With HSE06+D3(BJ)//r2SCAN+rVV10, we obtain for Ta_2 cluster on hydroxylated α-Al2O3(0001) with 15.3 bridging OH groups per nm² (no reaction with the surface) (remark: the same calculation in r2SCAN+rVV10 missed its lab check; rests on an intact structure that is metastable against reacting with the surface) an energy of the heaped or upright form less the flat-lying form of 0.11 eV.
With rev-vdW-DF2, we obtain for a 5-atom Ir cluster on α-cristobalite SiO2(101) with 4.9 NH2 per nm² (unreacted with the surface) (remark: the same calculation in r2SCAN+rVV10 missed its lab check; may include a change of the surface itself; rests on an intact structure that is metastable against reacting with the surface; the surface is metastable, as it has a lower form) an energy of the heaped or upright form less the flat-lying form of -0.25 eV.
With GGA-PBEsol, we obtain for Bi3 cluster adsorbed on the clean (-111) surface of monoclinic HfO2 (no reaction with the surface) (remark: the same calculation in r2SCAN+rVV10 missed its lab check; the heaped form may be barely stable, or a saddle) an energy of the heaped or upright form less the flat-lying form of 1.30 eV.
Calculations on Ir_2 on NH-terminated TiN(111), NH filling every site of the next N layer (no reaction with the surface) with RPBE (remark: the same calculation in r2SCAN+rVV10 missed its lab check; a lower flat form between the capping groups may have been missed; rests on an intact structure that is metastable against reacting with the surface; an idealized termination) yield an energy of the heaped or upright form less the flat-lying form of -1.26 eV.